Relaxed structures from a DFT study of the gas-phase reaction RuO4 + Si(NH2)(OSiH3)3 → RuO3(NHSi(OSiH3)3)(OH); second reactant: a molecular model of an amino group on oxide, surface modeled: silicon oxynitride

They can include metastable forms and fragments. Learned potentials proposed many of the starting structures.

A free molecule (11 H, 1 N, 7 O, 1 Ru and 4 Si atoms, singlet), relaxed in ωB97X-D3(BJ):
24
pbc="F F F"
Ru 0.722 0.33 2.449
N 1.335 0.472 0.652
H 2.343 0.489 0.554
Si 0.379 0.168 -0.761
O 1.291 0.646 -2.009
Si 1.096 1.716 -3.247
H 1.057 3.103 -2.718
H -0.164 1.429 -3.976
H 2.254 1.56 -4.158
O 0.018 -1.399 -0.916
Si 0.032 -2.791 -0.041
H 1.007 -2.684 1.075
H -1.32 -3.073 0.496
H 0.443 -3.888 -0.949
O -0.969 1.057 -0.71
Si -2.56 0.966 -0.293
H -2.991 -0.451 -0.204
H -2.77 1.649 1.006
H -3.338 1.659 -1.348
O 0.48 -0.975 3.82
H -0.402 -1.368 3.739
O -0.731 -0.4 1.75
O 0.36 1.815 2.999
O 2.427 -0.028 2.788

A free molecule (11 H, 1 N, 7 O, 1 Ru and 4 Si atoms, triplet), relaxed in ωB97X-D3(BJ):
24
pbc="F F F"
Ru 0.753 0.339 2.457
N 1.364 0.495 0.647
H 2.371 0.434 0.541
Si 0.399 0.174 -0.755
O 1.281 0.664 -2.02
Si 1.068 1.759 -3.233
H 1.043 3.135 -2.678
H -0.206 1.488 -3.945
H 2.209 1.615 -4.168
O 0.053 -1.396 -0.913
Si 0.037 -2.787 -0.035
H 0.988 -2.683 1.101
H -1.33 -3.057 0.47
H 0.46 -3.889 -0.934
O -0.959 1.047 -0.666
Si -2.565 0.915 -0.328
H -2.959 -0.512 -0.236
H -2.858 1.613 0.946
H -3.311 1.568 -1.432
O 0.417 -0.879 3.894
H -0.488 -1.217 3.838
O -0.739 -0.374 1.755
O 0.537 1.842 3.017
O 2.435 -0.294 2.677
